Relaxed structures from a DFT study of interstitial Pd at the 30° Shockley partial in Ge (Fd-3m)

They can include metastable forms and reference structures, such as a clean host or a free molecule. Learned potentials proposed many of the starting structures, and made any amorphous part.

The defect in the perfect supercell (Ge576Pd), relaxed in r2SCAN:
577
Lattice="20.8635 -19.6703 0 20.8635 19.6703 0 0 0 16.0607" pbc="T T T"
Ge 20.864 -17.209 0
Ge 23.182 -16.391 0
Ge 16.226 -13.932 0
Ge 23.181 -13.933 0
Ge 18.544 -13.113 0
Ge 25.499 -13.113 0
Ge 11.591 -10.654 0
Ge 18.544 -10.655 0
Ge 13.908 -9.835 0
Ge 20.862 -9.837 0
Ge 13.907 -7.377 0
Ge 20.86 -7.379 0
Ge 27.801 -7.377 0.005
Ge 9.271 -6.557 0
Ge 16.225 -6.559 0
Ge 23.177 -6.558 0
Ge 30.111 -6.551 0.007
Ge 9.271 -4.099 0
Ge 16.226 -4.101 0
Ge 23.18 -4.1 0
Ge 30.13 -4.092 0.002
Ge 37.101 -4.092 0.007
Ge 4.634 -3.28 0
Ge 11.589 -3.281 0
Ge 18.545 -3.283 0
Ge 25.497 -3.278 0
Ge 32.444 -3.255 0.015
Ge 4.633 -0.823 0
Ge 11.589 -0.823 0
Ge 18.546 -0.825 0
Ge 25.498 -0.82 0
Ge 32.447 -0.8 0.007
Ge 39.411 -0.814 0.001
Ge 0.002 0.003 0.001
Ge 6.95 -0.005 0
Ge 13.908 -0.004 0
Ge 20.863 -0.003 0
Ge 27.815 0.003 0
Ge 34.771 0.005 0.002
Ge 6.949 2.452 0.001
Ge 13.909 2.453 0.001
Ge 20.864 2.456 0
Ge 27.817 2.461 0
Ge 34.772 2.463 0.001
Ge 9.266 3.269 0.001
Ge 16.23 3.265 0.003
Ge 23.181 3.278 0
Ge 30.133 3.283 0
Ge 37.09 3.281 0.001
Ge 9.261 5.724 0.002
Ge 16.229 5.721 0.001
Ge 23.182 5.736 0
Ge 30.135 5.74 0
Ge 11.576 6.537 0.007
Ge 18.545 6.552 0
Ge 25.499 6.557 0
Ge 32.453 6.558 0
Ge 11.594 8.992 0.039
Ge 25.502 9.015 0
Ge 20.873 9.834 0.002
Ge 27.819 9.836 0
Ge 27.817 12.294 0
Ge 16.229 13.122 0.012
Ge 23.178 13.113 -0.002
Ge 23.18 15.571 0
Ge 18.552 16.399 0.002
Ge 13.931 9.762 0.132
Ge 13.912 12.336 0.069
Ge 19.703 -16.392 2.008
Ge 19.703 -13.933 2.008
Ge 26.654 -13.936 2.009
Ge 15.067 -13.112 2.008
Ge 22.021 -13.114 2.007
Ge 15.067 -10.655 2.007
Ge 22.023 -10.656 2.006
Ge 28.961 -10.658 2.014
Ge 10.432 -9.834 2.007
Ge 17.384 -9.836 2.007
Ge 24.341 -9.836 2.006
Ge 31.274 -9.842 2.02
Ge 10.431 -7.377 2.007
Ge 17.384 -7.378 2.007
Ge 24.332 -7.378 2.01
Ge 31.268 -7.383 2.011
Ge 12.749 -6.558 2.007
Ge 19.701 -6.56 2.007
Ge 26.647 -6.556 2.012
Ge 33.574 -6.547 2.036
Ge 5.794 -4.098 2.007
Ge 12.749 -4.1 2.008
Ge 19.704 -4.102 2.007
Ge 26.655 -4.097 2.008
Ge 33.605 -4.089 2.016
Ge 8.113 -3.279 2.008
Ge 15.067 -3.282 2.008
Ge 22.02 -3.28 2.007
Ge 28.973 -3.273 2.01
Ge 35.928 -3.277 2.009
Ge 1.159 -0.819 2.008
Ge 8.112 -0.821 2.008
Ge 15.068 -0.824 2.008
Ge 22.022 -0.822 2.007
Ge 28.973 -0.815 2.009
Ge 35.929 -0.818 2.009
Ge 3.476 0 2.008
Ge 10.431 -0.003 2.008
Ge 17.387 -0.009 2.009
Ge 24.339 0 2.007
Ge 31.288 0.014 2.014
Ge 38.248 0.001 2.008
Ge 17.389 2.447 2.01
Ge 3.475 2.458 2.008
Ge 10.431 2.455 2.008
Ge 24.34 2.458 2.007
Ge 31.291 2.469 2.01
Ge 38.248 2.459 2.008
Ge 5.793 3.276 2.008
Ge 12.751 3.272 2.01
Ge 19.705 3.274 2.008
Ge 26.657 3.28 2.007
Ge 33.611 3.282 2.008
Ge 12.749 5.73 2.011
Ge 19.705 5.733 2.007
Ge 26.659 5.738 2.007
Ge 33.612 5.739 2.008
Ge 15.077 6.529 2.017
Ge 8.107 6.553 2.009
Ge 22.023 6.555 2.007
Ge 28.976 6.56 2.007
Ge 22.03 9.014 2.009
Ge 28.978 9.017 2.007
Ge 17.427 9.843 2.014
Ge 24.345 9.835 2.009
Ge 17.396 12.302 2.012
Ge 24.339 12.294 2.007
Ge 19.713 13.115 2.011
Ge 26.657 13.114 2.007
Ge 19.708 15.574 2.009
Ge 22.024 16.393 2.009
Ge 15.134 8.983 2.084
Ge 20.861 -17.212 4.016
Ge 23.179 -16.393 4.016
Ge 16.226 -13.933 4.015
Ge 23.178 -13.935 4.016
Ge 18.543 -13.114 4.015
Ge 25.495 -13.115 4.016
Ge 11.591 -10.654 4.015
Ge 18.543 -10.656 4.014
Ge 25.491 -10.657 4.018
Ge 13.908 -9.835 4.015
Ge 20.861 -9.837 4.013
Ge 27.806 -9.836 4.02
Ge 13.907 -7.378 4.015
Ge 20.858 -7.379 4.015
Ge 27.806 -7.377 4.018
Ge 9.272 -6.557 4.015
Ge 16.224 -6.559 4.015
Ge 23.173 -6.558 4.016
Ge 30.122 -6.556 4.021
Ge 9.272 -4.099 4.015
Ge 16.226 -4.102 4.015
Ge 23.179 -4.099 4.015
Ge 30.132 -4.096 4.016
Ge 37.088 -4.097 4.016
Ge 4.637 -3.278 4.016
Ge 11.59 -3.281 4.015
Ge 18.545 -3.285 4.015
Ge 25.496 -3.277 4.015
Ge 32.447 -3.267 4.02
Ge 4.636 -0.82 4.016
Ge 11.59 -0.823 4.016
Ge 18.547 -0.829 4.015
Ge 25.497 -0.819 4.015
Ge 32.449 -0.81 4.018
Ge 39.407 -0.82 4.016
Ge -0.002 0 4.015
Ge 6.954 -0.001 4.016
Ge 13.909 -0.006 4.016
Ge 20.863 -0.003 4.015
Ge 27.814 0.004 4.016
Ge 34.769 0.003 4.016
Ge 6.953 2.458 4.015
Ge 13.91 2.452 4.017
Ge 20.865 2.455 4.015
Ge 27.816 2.462 4.016
Ge 34.77 2.461 4.016
Ge 9.272 3.276 4.015
Ge 16.232 3.262 4.02
Ge 23.182 3.277 4.015
Ge 30.132 3.287 4.017
Ge 37.089 3.279 4.015
Ge 9.27 5.735 4.015
Ge 16.235 5.717 4.024
Ge 23.183 5.735 4.014
Ge 30.134 5.743 4.016
Ge 11.59 6.553 4.017
Ge 18.549 6.552 4.017
Ge 25.5 6.558 4.015
Ge 32.453 6.559 4.015
Ge 11.588 9.012 4.017
Ge 18.564 9.012 4.024
Ge 25.505 9.016 4.014
Ge 13.907 9.837 4.029
Ge 20.878 9.835 4.02
Ge 27.821 9.837 4.014
Ge 13.903 12.297 4.019
Ge 20.869 12.294 4.018
Ge 27.818 12.295 4.014
Ge 16.224 13.114 4.015
Ge 23.186 13.114 4.017
Ge 23.183 15.572 4.016
Ge 18.544 16.392 4.015
Ge 19.702 -16.392 6.023
Ge 19.701 -13.934 6.023
Ge 26.656 -13.934 6.023
Ge 15.067 -13.113 6.023
Ge 22.018 -13.115 6.023
Ge 15.068 -10.655 6.023
Ge 22.015 -10.657 6.023
Ge 28.974 -10.656 6.023
Ge 10.432 -9.834 6.023
Ge 17.385 -9.836 6.023
Ge 24.33 -9.836 6.023
Ge 10.43 -7.377 6.023
Ge 17.383 -7.378 6.023
Ge 24.331 -7.378 6.023
Ge 31.291 -7.376 6.023
Ge 12.748 -6.558 6.023
Ge 19.7 -6.56 6.023
Ge 26.646 -6.556 6.023
Ge 33.61 -6.553 6.023
Ge 5.797 -4.098 6.023
Ge 12.749 -4.101 6.023
Ge 19.704 -4.103 6.023
Ge 26.654 -4.097 6.023
Ge 33.609 -4.094 6.023
Ge 8.114 -3.279 6.023
Ge 15.067 -3.283 6.023
Ge 22.02 -3.28 6.023
Ge 28.972 -3.276 6.023
Ge 35.928 -3.277 6.023
Ge 1.158 -0.82 6.023
Ge 8.113 -0.821 6.023
Ge 15.069 -0.826 6.023
Ge 22.021 -0.822 6.023
Ge 28.973 -0.817 6.023
Ge 35.929 -0.818 6.023
Ge 3.476 0 6.023
Ge 10.431 -0.002 6.023
Ge 17.389 -0.013 6.023
Ge 24.338 0 6.023
Ge 31.289 0.01 6.023
Ge 38.247 0 6.023
Ge 17.393 2.442 6.023
Ge 3.476 2.458 6.023
Ge 10.431 2.456 6.023
Ge 24.34 2.458 6.023
Ge 31.291 2.467 6.023
Ge 38.247 2.459 6.023
Ge 5.794 3.277 6.023
Ge 12.75 3.274 6.023
Ge 19.707 3.273 6.023
Ge 26.657 3.281 6.023
Ge 33.611 3.281 6.023
Ge 12.75 5.732 6.023
Ge 19.709 5.732 6.023
Ge 26.658 5.739 6.023
Ge 33.612 5.739 6.023
Ge 15.07 6.549 6.023
Ge 8.111 6.556 6.023
Ge 22.026 6.554 6.023
Ge 28.975 6.562 6.023
Ge 15.071 9.009 6.023
Ge 22.038 9.013 6.023
Ge 28.978 9.019 6.023
Ge 10.43 9.835 6.023
Ge 17.389 9.834 6.023
Ge 24.351 9.836 6.023
Ge 17.384 12.293 6.023
Ge 24.346 12.294 6.023
Ge 19.704 13.113 6.023
Ge 26.662 13.115 6.023
Ge 19.703 15.572 6.023
Ge 22.022 16.392 6.023
Ge 20.861 -17.212 8.03
Ge 23.179 -16.393 8.03
Ge 16.225 -13.933 8.03
Ge 23.178 -13.935 8.03
Ge 18.543 -13.114 8.031
Ge 25.495 -13.115 8.03
Ge 11.591 -10.654 8.03
Ge 18.543 -10.656 8.031
Ge 25.491 -10.657 8.027
Ge 13.909 -9.835 8.03
Ge 20.861 -9.837 8.032
Ge 27.806 -9.836 8.026
Ge 13.907 -7.378 8.03
Ge 20.857 -7.379 8.03
Ge 27.806 -7.377 8.027
Ge 9.272 -6.557 8.031
Ge 16.225 -6.559 8.031
Ge 23.173 -6.558 8.03
Ge 30.122 -6.556 8.025
Ge 9.272 -4.099 8.03
Ge 16.226 -4.102 8.031
Ge 23.179 -4.099 8.03
Ge 30.132 -4.096 8.029
Ge 37.088 -4.097 8.03
Ge 4.637 -3.278 8.03
Ge 11.59 -3.281 8.03
Ge 18.545 -3.285 8.031
Ge 25.496 -3.277 8.03
Ge 32.448 -3.267 8.026
Ge 4.636 -0.82 8.03
Ge 11.59 -0.823 8.03
Ge 18.547 -0.829 8.031
Ge 25.497 -0.819 8.03
Ge 32.449 -0.81 8.027
Ge 39.407 -0.82 8.03
Ge -0.002 0 8.03
Ge 6.954 -0.001 8.03
Ge 13.909 -0.006 8.03
Ge 20.863 -0.003 8.031
Ge 27.814 0.004 8.03
Ge 34.769 0.003 8.03
Ge 6.953 2.458 8.03
Ge 13.91 2.452 8.029
Ge 20.865 2.455 8.031
Ge 27.816 2.462 8.03
Ge 34.77 2.461 8.03
Ge 9.272 3.276 8.03
Ge 16.232 3.262 8.026
Ge 23.182 3.277 8.031
Ge 30.132 3.287 8.029
Ge 37.089 3.279 8.03
Ge 9.27 5.735 8.03
Ge 16.235 5.717 8.022
Ge 23.183 5.735 8.031
Ge 30.134 5.743 8.03
Ge 11.59 6.553 8.029
Ge 18.549 6.552 8.029
Ge 25.5 6.558 8.031
Ge 32.453 6.559 8.03
Ge 11.588 9.012 8.029
Ge 18.564 9.012 8.021
Ge 25.506 9.016 8.031
Ge 13.907 9.837 8.016
Ge 20.878 9.835 8.025
Ge 27.821 9.837 8.031
Ge 13.903 12.297 8.027
Ge 20.869 12.294 8.027
Ge 27.818 12.295 8.032
Ge 16.224 13.114 8.03
Ge 23.186 13.114 8.028
Ge 23.183 15.572 8.03
Ge 18.544 16.392 8.03
Ge 19.703 -16.392 10.038
Ge 19.703 -13.934 10.038
Ge 26.654 -13.936 10.037
Ge 15.067 -13.112 10.038
Ge 22.021 -13.114 10.038
Ge 15.067 -10.655 10.038
Ge 22.022 -10.656 10.039
Ge 28.961 -10.658 10.032
Ge 10.432 -9.835 10.038
Ge 17.384 -9.836 10.039
Ge 24.341 -9.836 10.04
Ge 31.274 -9.842 10.026
Ge 10.431 -7.377 10.038
Ge 17.384 -7.378 10.038
Ge 24.332 -7.378 10.036
Ge 31.268 -7.383 10.035
Ge 12.749 -6.558 10.038
Ge 19.701 -6.56 10.039
Ge 26.647 -6.556 10.034
Ge 33.574 -6.547 10.01
Ge 5.794 -4.098 10.038
Ge 12.749 -4.1 10.038
Ge 19.704 -4.102 10.039
Ge 26.655 -4.097 10.037
Ge 33.605 -4.089 10.03
Ge 8.113 -3.279 10.038
Ge 15.067 -3.282 10.038
Ge 22.02 -3.28 10.038
Ge 28.973 -3.273 10.036
Ge 35.928 -3.277 10.036
Ge 1.159 -0.819 10.037
Ge 8.112 -0.821 10.038
Ge 15.068 -0.824 10.038
Ge 22.022 -0.822 10.038
Ge 28.973 -0.815 10.036
Ge 35.929 -0.818 10.037
Ge 3.476 0 10.037
Ge 10.431 -0.003 10.037
Ge 17.387 -0.009 10.037
Ge 24.339 0 10.038
Ge 31.288 0.014 10.032
Ge 38.248 0.001 10.038
Ge 17.389 2.448 10.036
Ge 3.475 2.458 10.037
Ge 10.431 2.455 10.037
Ge 24.34 2.458 10.039
Ge 31.291 2.469 10.035
Ge 38.248 2.459 10.038
Ge 5.793 3.276 10.037
Ge 12.751 3.272 10.036
Ge 19.705 3.274 10.037
Ge 26.657 3.28 10.038
Ge 33.611 3.282 10.037
Ge 12.749 5.73 10.035
Ge 19.705 5.733 10.038
Ge 26.659 5.738 10.038
Ge 33.612 5.74 10.038
Ge 15.077 6.529 10.029
Ge 8.107 6.553 10.036
Ge 22.023 6.555 10.038
Ge 28.976 6.56 10.038
Ge 15.134 8.984 9.961
Ge 22.03 9.014 10.036
Ge 28.979 9.017 10.039
Ge 17.427 9.843 10.032
Ge 24.345 9.835 10.037
Ge 17.396 12.302 10.034
Ge 24.339 12.294 10.039
Ge 19.713 13.115 10.034
Ge 26.657 13.114 10.039
Ge 19.708 15.574 10.037
Ge 22.024 16.393 10.037
Ge 13.931 9.762 11.914
Ge 20.864 -17.209 12.046
Ge 23.182 -16.391 12.045
Ge 16.226 -13.932 12.045
Ge 23.181 -13.933 12.046
Ge 18.544 -13.113 12.046
Ge 25.499 -13.113 12.046
Ge 11.591 -10.654 12.046
Ge 18.544 -10.655 12.046
Ge 25.503 -10.655 12.048
Ge 13.908 -9.835 12.046
Ge 20.862 -9.836 12.046
Ge 13.907 -7.377 12.046
Ge 20.86 -7.379 12.046
Ge 27.801 -7.377 12.041
Ge 9.271 -6.557 12.046
Ge 16.225 -6.559 12.046
Ge 23.177 -6.558 12.045
Ge 30.111 -6.551 12.039
Ge 9.271 -4.099 12.046
Ge 16.226 -4.101 12.046
Ge 23.18 -4.1 12.046
Ge 30.13 -4.092 12.044
Ge 37.101 -4.092 12.038
Ge 4.634 -3.28 12.046
Ge 11.589 -3.281 12.045
Ge 18.545 -3.283 12.046
Ge 25.497 -3.278 12.045
Ge 32.444 -3.255 12.03
Ge 4.633 -0.823 12.045
Ge 11.589 -0.823 12.045
Ge 18.546 -0.825 12.046
Ge 25.498 -0.82 12.046
Ge 32.447 -0.801 12.039
Ge 39.411 -0.814 12.045
Ge 0.002 0.003 12.045
Ge 6.95 -0.005 12.046
Ge 13.908 -0.004 12.045
Ge 20.863 -0.002 12.046
Ge 27.815 0.003 12.045
Ge 34.771 0.005 12.044
Ge 6.949 2.452 12.045
Ge 13.909 2.453 12.045
Ge 20.864 2.456 12.046
Ge 27.817 2.461 12.046
Ge 34.772 2.463 12.045
Ge 9.266 3.269 12.045
Ge 16.23 3.265 12.042
Ge 23.181 3.278 12.046
Ge 30.133 3.283 12.045
Ge 37.09 3.281 12.045
Ge 9.261 5.724 12.044
Ge 16.229 5.721 12.045
Ge 23.182 5.736 12.046
Ge 30.135 5.741 12.046
Ge 11.575 6.537 12.039
Ge 18.545 6.552 12.046
Ge 25.499 6.557 12.046
Ge 32.453 6.558 12.046
Ge 11.593 8.991 12.007
Ge 18.561 9.011 12.049
Ge 25.502 9.016 12.045
Ge 20.874 9.834 12.043
Ge 27.819 9.837 12.046
Ge 13.912 12.336 11.977
Ge 20.86 12.293 12.048
Ge 27.817 12.294 12.046
Ge 16.229 13.122 12.034
Ge 23.178 13.113 12.047
Ge 23.18 15.571 12.046
Ge 18.552 16.399 12.044
Ge 27.823 -9.836 12.051
Ge 19.707 -16.387 14.053
Ge 19.705 -13.93 14.053
Ge 26.661 -13.93 14.053
Ge 15.067 -13.113 14.053
Ge 22.023 -13.113 14.053
Ge 15.068 -10.655 14.053
Ge 22.022 -10.655 14.053
Ge 29.012 -10.643 14.053
Ge 10.431 -9.835 14.053
Ge 17.385 -9.836 14.053
Ge 24.34 -9.835 14.053
Ge 10.43 -7.377 14.053
Ge 17.384 -7.378 14.053
Ge 24.335 -7.377 14.053
Ge 31.275 -7.335 14.053
Ge 12.748 -6.558 14.053
Ge 19.702 -6.559 14.053
Ge 26.65 -6.556 14.053
Ge 33.559 -6.413 14.054
Ge 5.794 -4.1 14.053
Ge 12.749 -4.1 14.053
Ge 19.704 -4.101 14.053
Ge 26.656 -4.098 14.053
Ge 33.628 -3.991 14.053
Ge 8.111 -3.281 14.053
Ge 15.067 -3.281 14.053
Ge 22.021 -3.28 14.053
Ge 28.973 -3.274 14.053
Ge 35.965 -3.256 14.053
Ge 1.158 -0.82 14.053
Ge 8.11 -0.824 14.053
Ge 15.067 -0.823 14.053
Ge 22.022 -0.822 14.053
Ge 28.974 -0.816 14.053
Ge 35.939 -0.801 14.053
Ge 3.476 0 14.053
Ge 10.428 -0.007 14.053
Ge 17.386 -0.007 14.053
Ge 24.339 0 14.053
Ge 31.291 0.008 14.053
Ge 38.257 0.012 14.053
Ge 10.425 2.45 14.053
Ge 3.477 2.459 14.053
Ge 17.388 2.45 14.053
Ge 24.34 2.458 14.053
Ge 31.293 2.465 14.053
Ge 38.252 2.467 14.053
Ge 5.796 3.279 14.053
Ge 12.743 3.266 14.053
Ge 19.704 3.275 14.053
Ge 26.657 3.28 14.053
Ge 33.612 3.281 14.053
Ge 12.727 5.722 14.053
Ge 19.705 5.733 14.053
Ge 26.658 5.738 14.053
Ge 33.612 5.739 14.053
Ge 15.05 6.509 14.053
Ge 8.117 6.564 14.053
Ge 22.023 6.556 14.053
Ge 28.976 6.559 14.053
Ge 15.11 8.945 14.053
Ge 22.029 9.014 14.053
Ge 28.977 9.017 14.053
Ge 17.395 9.823 14.053
Ge 24.345 9.835 14.053
Ge 10.49 9.856 14.053
Pd 13.487 10.915 14.053
Ge 17.363 12.285 14.053
Ge 24.34 12.293 14.053
Ge 19.687 13.107 14.053
Ge 26.657 13.113 14.053
Ge 19.702 15.569 14.053
Ge 22.02 16.39 14.053
Ge 25.503 -10.655 16.058
Ge 27.823 -9.836 16.055
Ge 18.56 9.011 16.057
Ge 20.86 12.293 16.058
